Simulation summary

Formula; Symmetry; Theory; Formation enthalpy [eV per atom]
trigonal C2 Si1 W1; P3m1, trigonal; PET-OMAD-S (machine-learned potential); 0.32